First-principles data

At the r2SCAN molecular dynamics level, the recoil ejection of H2O from the surface of rearranged form of amorphous Al2O3 with OH, then modified (added HF: 5.4 per nm²) (kick along the outward normal to the group H2O as a whole, which has no covalent bonds to the surface and whose O lies 0.96 Å below the highest atom, 1.11 nm² cell at 0 K, one trajectory after a recoil of 1.136 eV) (remark: may be off, as the trajectory didn't conserve energy well; a learned potential made the glass) shows a local moment μ(H2O) (within atomic spheres, t = 16.3 fs) of 0.00 Bohr magnetons, a local moment μ(H2O) (within atomic spheres, t = 32.8 fs) of 0.00 Bohr magnetons, a local moment μ(H2O) (within atomic spheres, t = 52.3 fs) of 0.00 Bohr magnetons, a local moment μ(H2O) (within atomic spheres, t = 74.8 fs) of 0.00 Bohr magnetons, a local moment μ(H2O) (within atomic spheres, t = 98.8 fs) of 0.00 Bohr magnetons and a local moment μ(H2O) (within atomic spheres, t = 125.8 fs) of 0.00 Bohr magnetons.